First-principles data

lanthanum magnesium titanate [R-3, No. 148]; r2SCAN meta-GGA; density: 6.10 g/cm^3; E_hull (compound itself excluded from the hull): 6 meV atom⁻¹; cohesive energy: 6.69 eV/atom
Be1 Cd3 Se4 [P-43m, No. 215]; r2SCAN+rVV10; density: 5.47 g/cm^3; E_hull (compound itself excluded from the hull): 37 meV atom⁻¹; cohesive energy: 3.07 eV/atom
germanium ditelluride [I-42d, No. 122]; r2SCAN+rVV10; density: 5.36 g/cm^3; E_hull (compound itself excluded from the hull): 25 meV atom⁻¹; cohesive energy: 3.04 eV/atom
Ca3 Cd1 [Pm-3m, No. 221]; r2SCAN meta-GGA; density: 2.85 g/cm^3; E_hull (compound itself excluded from the hull): 81 meV atom⁻¹; cohesive energy: 1.95 eV/atom; total DOS at the Fermi energy: 0.98 per eV per atom
As4 Ge1 Te7 [P-3m1, No. 164]; HSE06 hybrid DFT; calculated direct band gap: 0.64 eV; calculated E_g (with SOC): 0.31 eV
Rh3 Y1(10-10) surface [P63/mmc, No. 194]; r2SCAN meta-GGA (remark: on (10−10), next to Rh and Y); r2SCAN dissociative adsorption energy of H2 (adjacent fragments): -1.46 eV
Na1 Sm1 Te2 [R-3m, No. 166]; r2SCAN meta-GGA (remark: 4f moments left out); magnetic moment per atom: 0.00 Bohr magnetons per atom
zinc silicate phase III; G0W0 with spin-orbit coupling; calculated E_g: 5.84 eV; vs measured: Zn2SiO4 (willemite, R-3): band gap 5.4 eV
B1 Nb2(103) surface [I4/mcm, No. 140]; r2SCAN meta-GGA; surface energy per unit area: 2.94 J/m²
Ca2 Hf1 O4 [Pbca, No. 61]; HSE06 hybrid DFT; calculated direct band gap: 6.18 eV
Cu1 Rb1 Se4 Sm2 [Cmcm, No. 63]; r2SCAN meta-GGA; ΔH_f: -1.77 eV/atom
Sc6Zr2N [P-3m1], (0001) surface; r2SCAN meta-GGA; surface energy per unit area: 1.45 J/m²
As3 Ga5 Te3 [Pmm2, No. 25]; r2SCAN+rVV10; magnetic moment per atom: 0.00 Bohr magnetons per atom
Ca1 Ge1 O5 Zr1 [P-1, No. 2]; r2SCAN meta-GGA; calculated direct band gap: 4.47 eV
Au2 In1 Y2(201) surface [P4/mbm, No. 127]; RPBE; H adsorption energy (RPBE): -0.351 eV; ΔE_CO* (RPBE): -0.90 eV; energy of adsorption of H minus that of CO using the Hammer–Hansen–Nørskov revised PBE (RPBE) functional: 0.55 eV
S2 Sc4 Si1 [Cmcm, No. 63]; r2SCAN meta-GGA; shear modulus: 52 GPa; E: 132 GPa
Rb2AgTaS4 [Fddd]; an optimally tuned hybrid with spin-orbit coupling; calculated E_g: 4.43 eV
Ga7AlAs8 [F-43m]; r2SCAN meta-GGA; magnetic moment per atom: 0.00 Bohr magnetons per atom
As1 K3 Se3 [P213, No. 198]; r2SCAN meta-GGA; B_0: 15 GPa
As1 Bi3 Te6 [R3m, No. 160]; r2SCAN+D4 (remark: without spin-orbit coupling); calculated E_g: 0.51 eV
Cu3 Ga5 Y2(010) surface [Ibam, No. 72]; r2SCAN meta-GGA; vacuum work function: 4.08 eV
EuGe2-type strontium digermanide(02-21) surface; r2SCAN+rVV10; surface energy per unit area: 0.84 J/m²
Cs2 Sn1 Te4 Zn1 [I-42m, No. 121]; r2SCAN+rVV10; volume per atom: 37.5 Å3/atom
As1 Nd1 O1 Zn1 [P4/nmm, No. 129]; r2SCAN meta-GGA; volume per atom: 18.4 Å3/atom
Ti2VO5 [Cmcm]; r2SCAN+U; largest atomic magnetic moment: 1.80 Bohr magnetons; μ_0M: 0.38 T; absolute spin polarisation at the Fermi level: 100 %; energy advantage of parallel spin alignment over the best alternative arrangement: 26 meV per magnetic atom
Cu3 Fe1 Ti8 [P4/mmm, No. 123]; r2SCAN meta-GGA; magnetic moment per atom: 0.00 Bohr magnetons per atom
Pd2AuHg [Fm-3m], (331) surface; r2SCAN meta-GGA; surface energy per unit area: 1.17 J/m²
Ag5 O4 Si1 [Pnnm, No. 58]; r2SCAN, without spin-orbit coupling, at 300 K; DOS effective mass of electrons m_de: 1.16 m_e; hole density-of-states effective mass: 1.73 m_e
Ca1 Nb1 O11 Ta3 [P6322, No. 182]; HSE06 hybrid DFT; calculated E_g: 4.74 eV
Mg2 Mn3 O8(10-10) surface [P63mc, No. 186]; r2SCAN+U; ionisation energy: 6.68 eV
bastnäsite-type yttrium carbonate fluoride; an estimate of Ce³⁺'s light (r2SCAN+U ΔSCF and a learned potential's force constants, scaled to measurement); estimated Ce³⁺ 5d→4f emission energy: 4.43 eV
Mg2 Te3 Zn1 [Cmc21, No. 36]; HSE06 hybrid DFT; calculated E_g: 2.97 eV